Computed values

We ran DFT-HSE06 on a P–H defect pair (P_C–H_i) in 4H-SiC (P63mc) (on the hexagonal site of C, net spin 0 μB at charge +2 and 1 μB at charge +1, in a metastable form at charge +2) (remark: one charge is never the lowest (negative U); the pair isn't bound at some charges; from an extrapolated curve; such values missed their lab check) and found that its reorganisation energy λ for q = +1, starting at the q = +2 equilibrium geometry is 1.63 eV.

When In on Hf's site next to interstitial H in monoclinic HfO2 (P21/c) (net spin 0 μB at charge 0 and 1 μB at charge -1) is calculated with DD-r²SCAN (remark: one charge is never the lowest (negative U); such values missed their lab check), the reorganisation energy λ for q = 0, starting at the q = -1 equilibrium geometry is 1.12 eV, the S (q = 0, from the q = -1 geometry) is 28, the ħΩ (charge 0, 0/-1 configuration coordinate) is 33 meV and the ħΩ (charge -1, 0/-1 configuration coordinate) is 31 meV.

We ran DFT-HSE06 on Rh on Hf's site in HfZrO4 (Pc) (net spin 0 μB at charge -3 and 1 μB at charge -4, in a metastable form at charge -3) (remark: it has rearranged away from the named sites; one charge is never the lowest (negative U); such values missed their lab check) and found that its reorganisation energy λ for q = -3, starting at the q = -4 equilibrium geometry is 1.52 eV, its S (q = -3, from the q = -4 geometry) is 43, its ħΩ (charge -3, -3/-4 configuration coordinate) is 31 meV, its reorganisation energy λ for q = -4, starting at the q = -3 equilibrium geometry is 1.43 eV, its S (q = -4, from the q = -3 geometry) is 54 and its ħΩ (charge -4, -3/-4 configuration coordinate) is 23 meV.

We ran HISS on a Zr–vacancy defect pair (Zr_Ga–V_Ga) in β-Ga2O3 (on the Ga site with 4 O neighbours at a mean 1.84 Å and the Ga site with 6 O neighbours at a mean 2.00 Å, net spin 1 μB at charge -1 and 0 μB at charge -2, in a metastable form at charge -1 and -2) (remark: one charge is never the lowest (negative U); such values missed their lab check) and found that its reorganisation energy λ for q = -1, starting at the q = -2 equilibrium geometry is 1.39 eV, its S (q = -1, from the q = -2 geometry) is 33, its ħΩ (charge -1, -1/-2 configuration coordinate) is 37 meV, its reorganisation energy λ for q = -2, starting at the q = -1 equilibrium geometry is 1.42 eV, its S (q = -2, from the q = -1 geometry) is 31 and its ħΩ (charge -2, -1/-2 configuration coordinate) is 41 meV.

We ran DD-r²SCAN on C substituting for Si in β-Si3N4 (P63/m) (net spin 1 μB at charge -1 and 0 μB at charge -2) (remark: one charge is never the lowest (negative U); such values missed their lab check) and found that its reorganisation energy λ for q = -1, starting at the q = -2 equilibrium geometry is 2.13 eV, its S (q = -1, from the q = -2 geometry) is 37, its ħΩ (charge -1, -1/-2 configuration coordinate) is 54 meV, its reorganisation energy λ for q = -2, starting at the q = -1 equilibrium geometry is 1.77 eV, its S (q = -2, from the q = -1 geometry) is 21 and its ħΩ (charge -2, -1/-2 configuration coordinate) is 81 meV.

We ran DD-r²SCAN on an Al–As defect pair (Al_Si–As_Si) in alpha-quartz SiO2 (P3221) (net spin 1 μB at charge -1 and 0 μB at charge -2) (remark: one charge is never the lowest (negative U); the pair isn't bound at some charges; such values missed their lab check) and found that its reorganisation energy λ for q = -1, starting at the q = -2 equilibrium geometry is 1.77 eV, its S (q = -1, from the q = -2 geometry) is 42, its ħΩ (charge -1, -1/-2 configuration coordinate) is 36 meV, its reorganisation energy λ for q = -2, starting at the q = -1 equilibrium geometry is 2.05 eV, its S (q = -2, from the q = -1 geometry) is 46 and its ħΩ (charge -2, -1/-2 configuration coordinate) is 39 meV.